Computed values

decomposition of adsorbed Mo((CH3)3CN)2Cl2 into Mo(CH3C(CH2)(CH3)N)((CH3)3CN)Cl2* plus H* on molybdenum ((110) facet) preloaded with 14.3 Al per square nanometre, A = 1.75 nm² by RPBE//rev-vdW-DF2 -> E_TS − E(gas-phase reactant) 1.06 eV
the reaction N2H4* → 2 NH2* on Rh(111) precovered with 1.9 (MeCp) per nm², 1.57 nm² cell by RPBE//rev-vdW-DF2 (remark: any barrier to entering the layer is left out) -> E_TS − E(gas-phase reactant) 0.30 eV
elementary step HCOOH(ad) → COOH(ad) + H(ad) on acac-modified Ru(0001) (ligand density 2.5 nm⁻²), 1.59 nm² cell, acac: acetylacetonate by r2SCAN+rVV10//rev-vdW-DF2 (remark: the same calculation in rev-vdW-DF2 missed its lab check on clean surfaces' barriers; any barrier to entering the layer is left out; the saddle is mainly another motion than the bond's breaking) -> E_TS − E(gas-phase reactant) -0.69 eV